PBE predicts that a neutral Se interstitial (Se_i) in NaH6Al3Se2O14 (R-3m) (relative to the pure elements, supercell of 26 atoms) (remark: doubtful: it includes the strain energy of another functional's geometry) has a formation energy of 3.6 eV.
MACE-MPA-0 (machine-learned potential) gives a neutral N interstitial in GaAlN2 (C222) (under -1.5% of biaxial strain in the (110) plane ({100} on the underlying cubic axes), 32-atom cell, from the pure elements) a formation energy of 4.1 eV.